Q: What does ωB97X-D3(BJ) give for the gas-phase protolysis Pt(acac)2 + HI → Pt(acac)I + Hacac (Hacac: acetylacetone (enol), acac: acetylacetonate)?
A: The Pt-I distance (new bond in the first product) is 2.49 Å, the Pt-I Mayer bond order (new bond in the first product) is 1.05, the Hirshfeld charge on the Pt in the first product is 0.19 e, the H-O distance (new bond in the second product) is 1.01 Å and the H-O Mayer bond order (new bond in the second product) is 0.86.